Simulation summary

According to B3LYP-D4/C-PCM with no outer waters, aqueous [TiCl4(H2O)2]⁻ (octahedral, doublet) has a length of the shortest Ti–Cl bond of 2.361 angstrom, a Ti–Cl bond length (max) of 2.440 angstrom, a shortest Ti–OH2 bond length of 2.175 angstrom and a maximum Ti–O(water) bond length of 2.199 angstrom.